Compound, Case, Functional, ε_HOMO of the starting slab relative to the vacuum level [eV], Energy of the slab's lowest unoccupied state relative to the vacuum level before reaction [eV], "Δμ_⊥ per cell (TS minus unreacted surface, positive toward vacuum) [e Å]"
(101) surface of α-cristobalite SiO2 with 4.9 Q³ silanols per nm², "reaction O-Ti(OtBu)3* + H2O → O-Ti(OH)(OtBu)2* + tBuOH (co-reactant's ligand exchange; following O-H* + Ti(OtBu)4 → O-Ti(OtBu)3* + tBuOH; the grafted Ti is bonded to one O of the surface), in-plane supercell area of 1.63 nm²", r2SCAN+rVV10, -6.60, -2.06, 0.05
"hydroxylated α-Al2O3(0001), with 15.3 bridging OH per nm²", "reaction O-H* + B(NMe2)3 → O-B(NMe2)2* + HNMe2 (first ligand exchange), 1.37 nm² cell", r2SCAN+rVV10, -5.57, -0.60, 0.14